Simulation summary

crystal; space group; case; functional; remark; solution energy at the highest saddle (against bulk Si) [eV]
TiB2; P6/mmm; Si migration by the interstitial mechanism; PBEsol on r2SCAN geometries; "not checked against measurements; may not be converged with the cell's size"; 11.28